Calculated properties

[HSE06//r2SCAN+rVV10] initially bare amorphous HfO2, after adsorbing 2.5 HBr per nm², 1.20 nm² cell (remark: a rebuilt layer, which a real surface needn't reach; one patch of a glass that a learned potential made): modification-induced vacuum level shift, measured against the potential deep inside the slab = 0.06 eV
[rev-vdW-DF2//r2SCAN+rVV10] Si(111) terminated with 1 ML Cl (one per top Si atom) and carrying an extra 3.5 Cl/nm², surface area of 1.15 nm² per cell (remark: a rebuilt layer, which a real surface needn't reach; r2SCAN+rVV10 missed its lab check on level shifts): modification-induced vacuum level shift, measured against the potential deep inside the slab = 0.22 eV
[HSE06//r2SCAN+rVV10] hydroxyl-terminated alpha-Al2O3 (0001) (15.3 bridging OH per nm²) at a HF coverage of 2.9 per nm², surface area of 1.37 nm² per cell (remark: a rebuilt layer, which a real surface needn't reach): modification-induced vacuum level shift, measured against the potential deep inside the slab = 0.94 eV